orthorhombic CoFeTa4O12 (Cmmm)
functional: r²SCAN+U and PBEsol+U
strongest infrared line: 283 cm-1
strongest infrared line's intensity: 7763 km/mol
total infrared intensity: 27258 km/mol
highest polar longitudinal frequency: 873 cm-1

Mg4B6O13 (I-43m)
functional: DFT (r2SCAN)
remark: signs depend on the cell's orientation
ions' part of the Pockels coefficient (r41): 0.19 pm/V

CsSnS3 (P-1)
functional: r²SCAN and r²SCAN+rVV10
electronic permittivity: 4.69
ionic permittivity: 3.88
refractive index: 2.17
birefringence: 0.413
reflectance below the gap: 0.136
electronic polarisability: 19.9 Å³ per formula unit

monoclinic Cu2HgGeTeSe3 (Cm)
functional: r²SCAN+rVV10
mean on site force constant (Cu): 67 N/m
mean on site force constant (Hg): 64 N/m
mean on site force constant (Ge): 174 N/m
mean on site force constant (Te): 135 N/m
mean on site force constant (Se): 127 N/m